First-principles data

Crystal; System; Functional; Remark; Mean length of the Si-O bonds to the surface [Å]; Mean Bader charge of a molecule's largest adsorbed fragment [e]; Change in the cell's dipole moment from the uninhibited surface (positive if its positive end points outward) [e Å]
dehydrated amorphous SiO₂ with 1.4 free OH groups per nm² and strained, exposed Si atoms; full inhibitor layer of (dimethylamino)trimethylsilane (bound by SiMe3(NMe2) → SiC3H9* + C2H6N*, opening a bond of the surface), 1.45 nm² cell, 0.7 molecules per nm²; r²SCAN+rVV10; "one more molecule would fit; one patch of a glass that a learned potential made; the slab has a lower form"; 1.65; 0.88; 0.46